First-principles data

ordered Hf0.5Zr0.5O2 (Cmmm), 12 GPa | PBEsol (remark: without LO-TO splitting) | maximum zone-center phonon frequency (no LO-TO splitting): 844 cm-1
CoMoTi (Imma) | HSE06 (remark: without LO-TO splitting) | maximum zone-center phonon frequency (no LO-TO splitting): 356 cm-1